r2SCAN predicts that heavily Ge-doped α-Ga2O3 (R-3c), [Ge] = 6.5×10²⁰ cm⁻³ (1.56% of Ga sites) (periodic array of neutral dopants, at the undoped r2SCAN lattice, no spin-orbit coupling) (remark: not checked against measurements) has an electron Fermi energy (EF − Ec) from the unperturbed host band structure at the same carrier concentration of 0.883 eV and a DOS(EF) of the pristine host under equivalent rigid-band electron doping of 1.3e+21 per eV per cm³.
r2SCAN+rVV10 gives a single Co adatom on Mg(0001) a nearest-neighbour distance to Mg at the saddle point for the most facile hop of 2.56 angstrom, a saddle-point height over the outermost atom of the clean surface, lowest-energy hopping path of 1.62 angstrom and a size of the adatom's Hirshfeld spin moment at the activated state of the easiest hop of 2.04 μ_B.
DD-PBE0 on HSE06 geometries gives Zr on Ga's site in zinc-blende GaP (space group F-43m) (charge -1, spin 1, about Td symmetry, nucleus: P with 4 Ga at 2.35 to 2.36 Å, 9.74 Å from the atom with the most spin, mean of 12 alike) (remark: a mean over unlike nuclei or directions; the isotropic part lacks core polarization) an isotropic hfcc a(³¹P) of 2.57 MHz and a ³¹P dipolar HFC A_dip (A∥ = A_iso + 2A_dip) of 0.14 MHz.
r2SCAN gives an arsenic-on-boron antisite in cubic boron arsenide (space group F-43m) (net spin 1 μB at charge +1 and 0 μB at charge 0) (remark: such values missed their lab check) an E_rel (q = +1, from the q = 0 geometry) of 0.05 eV, a S (q = +1, from the q = 0 geometry) of 1.6, a ħω_eff, charge state q = +1, along the +1/0 configuration coordinate of 32 meV, an E_rel (q = 0, from the q = +1 geometry) of 0.05 eV, a S (q = 0, from the q = +1 geometry) of 1.5 and a ħω_eff, charge state q = 0, along the +1/0 configuration coordinate of 31 meV.
ωB97X-D3(BJ) predicts that the vapor-phase conversion of PtHCl(CO)2 and BH3 into PtH2(CO)2 and BH2Cl by exchange of ligands has a R_Pt–Cl (reacting bond in reactant 1) of 2.29 angstrom, a Pt–Cl Mayer bond order in the first reactant (reacting bond) of 0.80, a Hirshfeld partial charge on the Pt atom of the first reactant of 0.22 e, a d(B–H) of the reacting bond in the second reactant of 1.20 angstrom, a Mayer bond order of the reacting B-H bond in the second reactant of 0.98 and a net atomic charge of B in the second reactant from Hirshfeld analysis of 0.18 e.
HSE06 predicts that Cl on C's site next to P on Si's site in 4H-SiC (space group P63mc) (4H polytype, charge +1, spin 1/2, on the hexagonal site of C and the hexagonal site of Si, about Cs symmetry, nucleus: Si with 4 C at 1.89 to 1.90 Å, 2.65 Å from the atom with the most spin) (remark: the isotropic part lacks core polarization) has a ²⁹Si isotropic hyperfine coupling constant of -0.42 MHz and a ²⁹Si anisotropic HFCC A_aniso (A∥ = A_iso + 2A_aniso) of -1.43 MHz.
r2SCAN+rVV10 on rescaled r2SCAN geometries gives interstitial helium diffusion in iridium monosilicide (space group Pnma) (on the way He takes a site of Si and pushes that atom out) (remark: not checked against measurements; one hop wasn't confirmed by a DFT saddle, so a barrier may be higher) a migration barrier for 3D diffusion without ZPE correction of 1.65 eV and an Em for 3D diffusion (incl. r2SCAN ZPE) of 1.58 eV.
ωB97M-V//r2SCAN+rVV10 predicts that the reaction N-WCl4* + NH3 + NH3 → N-WCl3(NH2)* + NH3·HCl (co-reactant's ligand exchange; following N-H* + WCl5 → N-WCl4* + HCl; the grafted W is bonded to one N of the surface; one surface proton has also moved) on β-Si3N4(0001) with 6.0 NH2 and 6.0 NH per nm² (1.50 nm² cell) (remark: r2SCAN+rVV10 missed its lab check on barriers) has an Ea (relative to the adsorbed state) of 1.21 eV, a relative energy of the transition state (zero = separated reactants) of -0.16 eV and a ΔE‡_rev (referenced to an intermediate) of 0.59 eV.
HSE06-D3(BJ)//r2SCAN+rVV10 with a ωB97M-V cluster correction predicts that the etch step (*Si)2(*SiF)SiF + CF3(g) → (*Si)(*SiF)SiF(CF3) + *Si• (CF3• breaking the Si-Si back bond) on silicon (100) surface in the 2×1 reconstruction with one fluorine atom at each end of every dimer (1.18 nm² cell) (remark: r2SCAN+rVV10 missed its lab check on barriers; a lower path may exist; for an etchant aimed at that atom, though a free one may go elsewhere; semilocal DFT tends to lower or remove radicals' barriers) has a forward barrier from the adsorbed state of 0.60 eV, a transition state energy ETS referenced to the free reactants of 0.41 eV, a backward activation energy Ea,b of 1.02 eV and an overall activation barrier ΔE‡ (largest uphill difference between any state and a subsequent one) of 0.60 eV.
B2GP-PLYP-D3(BJ)//ωB97X-D3(BJ) gives the gas-phase dissociative ionization e⁻ + Ru(vtms)(CO)4 → Ru(vtms)(CO)3 + CO⁺ + 2 e⁻ (vtms: vinyltrimethylsilane) (remark: not checked against measurements) a 0 K thermochemical threshold energy of 15.38 eV.
HSE06 (relaxed in HSE06) + transition-state theory with r2SCAN prefactors gives interstitial O in amorphous In-Ga-Zn oxide (In:Ga:Zn = 2:3:1) (mean over sites) (remark: a learned potential made the glass; not checked against measurements; it may sooner change its charge at some sites; a lower hop is often missed) a log10 of the excess O²⁻ hopping rate in s⁻¹ over the lowest barrier, charge state -2, at 100 °C of 1.4, a log10 of the excess O²⁻ hopping rate in s⁻¹ over the lowest barrier, charge state -2, at 250 °C of 4.6 and a log10 of the excess O²⁻ hopping rate in s⁻¹ over the lowest barrier, charge state -2, at 400 °C of 6.5.
RPBE ΔSCF on r2SCAN+rVV10 geometries gives a C atom (bonded to H and 2 C, and to Mo of the surface) of intact adsorbed RuCp2 on Mo(110) (clean surface) (coverage 0.89 per nm²) (remark: its lab check passed, but had no case like this; partly dissociated, with a bond stretched by over 18%) a C 1s core-level binding energy relative to EF (calibrated against one experimental peak) of 283.92 eV.
r2SCAN predicts that V_O–Cl complex near the a-La2O3/a-SiO2 interface (0.5 Å into the amorphous La2O3 from interface 1) (remark: one site in one model; not checked against measurements) has a dissociation energy for release of a free Cl atom, defect charge q = +1 in both initial and final states of 4.05 eV and an E_bind of Cl (isolated-atom reference, positive = stable against loss of the atom), EF at mid-gap of amorphous La2O3 of 3.77 eV.
r2SCAN+rVV10 gives a wurtzite Al0.67Sc0.33N(0001) capacitor with short-circuited Mo(110) electrodes (8 cation planes thick, ordered alloy with zigzag chains of the rarer cation, bcc Mo strained to fit the film, abrupt single-domain model, with Hf in place of all the outermost cations at its top interface, polarized toward the top interface, planes counted from the interface that the polarization points away from) (remark: not checked against measurements) an out-of-plane polar shift between the cation and anion sublattices at cation layer 1 of 0.53 angstrom, an out-of-plane polar shift between the cation and anion sublattices at cation layer 2 of 0.50 angstrom, an out-of-plane polar shift between the cation and anion sublattices at cation layer 3 of 0.50 angstrom, an out-of-plane polar shift between the cation and anion sublattices at cation layer 4 of 0.51 angstrom, an out-of-plane polar shift between the cation and anion sublattices at cation layer 5 of 0.51 angstrom and an out-of-plane polar shift between the cation and anion sublattices at cation layer 6 of 0.49 angstrom.
r2SCAN predicts that Nb migration by the vacancy mechanism in RuAl (space group Pm-3m) (starting from Nb on Ru's site and a vacancy of Ru, whose lowest pair has Nb moved to Al's site) (remark: this method missed its lab check; an upper bound) has an extrinsic diffusion activation energy (fixed vacancy concentration) of 2.10 eV.
r2SCAN molecular dynamics gives one impact of a neutral 50 eV Ar atom on HF-treated α-cristobalite SiO2(101), 4.9 single silanols and 2.5 added HF per nm² (incident along the normal, on a line that passes 1.30 Å from O 1.1 Å below the top and 0.26 Å from Si 2.1 Å below the top, slab at 0 K, depths below the host's highest atom, negative above it) (remark: one trajectory, not a mean) a potential energy change at 0.8 fs of 0.00 eV, a potential energy change at 5 fs of 0.04 eV, a potential energy change at 9.2 fs of 0.18 eV, a potential energy change at 13.4 fs of 0.43 eV, a potential energy change at 17.6 fs of 1.02 eV and a potential energy change at 21.8 fs of 4.26 eV.
r2SCAN-D4//ωB97X-D3(BJ) predicts that gaseous Pt(CH3O)2F4 (remark: the singlet is spin-contaminated, so the true gap may be twice this; strong spin-orbit coupling is left out) has a singlet–triplet gap (ES − ET) of 3.7 kJ mol⁻¹.
r2SCAN ΔSCF on r2SCAN+rVV10 geometries predicts that a C atom (in C6H15InN; bonded to 2 H, N and C) of the adsorbed product of the step O-H* + InMe2(dmp) → O-InMe(dmp)* + CH4 (dmp = 3-dimethylaminopropyl) on hydroxylated wurtzite ZnO(0001) (5.6 bridging OH/nm²) (coverage 0.92 per nm²) (remark: its lab check passed, but had no case like this; the slab has an unscreened polarization field; the slab's own field lowers the top's lines by roughly 0.2 eV against the substrate's; the product may have lower forms) has a C 1s BE (vs. E_vac of the adsorbate-free surface, one-point calibration to experiment) of 289.37 eV.
r2SCAN on r2SCAN+rVV10 geometries gives a surface Ti atom (bonded to 5 O, and to Cl of the adsorbate; 0.8 Å below the adsorbate-free surface's top heavy atom; one of 2 alike) beside intact adsorbed SiH2Cl2 on clean (101)-oriented anatase-type TiO2 surface (coverage 0.86 per nm²) (remark: at best metastable, as a reacted form is lower) a net Bader charge of the titanium atom in the ground state of 2.26 e and a Bader charge on Ti in the core-hole state, including the charge of the hole of 2.06 e.
r2SCAN gives Fe substituting for Al at the Al core of a 30° Shockley partial in aluminum arsenide (space group F-43m) (Burgers vector 1/6⟨112⟩, line along ⟨110⟩, glide plane (111), core structure: glide set, with its core atoms paired along the line, one defect per 16.1 Å of line) (remark: not checked against measurements; includes the potential of a charged line, which depends on the cell) an ε(+1/0) − E_VBM,bulk at the core of 0.99 eV.
r2SCAN on HSE06 geometries gives an interstitial hydrogen atom paired with yttrium replacing zirconium in zirconium orthosilicate (space group I41/amd) (charge -1, spin 1/2, about C1 symmetry, nucleus: Y with 8 O at 2.22 to 2.50 Å, part of the defect, 3.74 Å from the atom with the most spin) (remark: hardly checked against measurements for such a metal; this charge is never the stable one; the isotropic part lacks core polarization) a ⁸⁹Y isotropic hyperfine coupling constant of 0.15 MHz and an A_dip(⁸⁹Y) (A∥ = A_iso + 2A_dip) of -0.06 MHz.
r2SCAN on r2SCAN+rVV10 geometries predicts that a Cl atom (in Cl3Zr; bonded to Zr) of the adsorbed product of the step O-H* + ZrCl4 → O-ZrCl3* + HCl on hydroxylated hexagonal La2O3(0001) surface at a coverage of 10.0 OH nm⁻² (coverage 0.83 per nm²) (remark: one of several forms of this termination; the surface is metastable, as it has a lower form; the product may have lower forms) has a net Bader charge of the chlorine atom in the ground state of -0.73 e.
HSE06 predicts that interstitial H near the interface of Al2O3 on cation-terminated In0.5Ga0.5As(001) (0.6 Å into the amorphous Al2O3 from interface 1, the upper cation-terminated (001) face of In0.5Ga0.5As against Al2O3, bonded to 1 O at charge +1, bonded to 1 O at charge -1) (remark: one site in one model; shallow levels aren't counted) has a charge state stable throughout the band gap of In0.5Ga0.5As of 1 e.
r2SCAN predicts that an interstitial nickel atom in monoclinic hafnium dioxide (space group P21/c) (net spin 0 μB at charge +2 and 1 μB at charge +1) (remark: this method missed its lab check) has a transition level ε(+/2+) measured from the VBM of 2.07 eV and a transition level ε(+/2+) measured down from the CBM of 2.51 eV.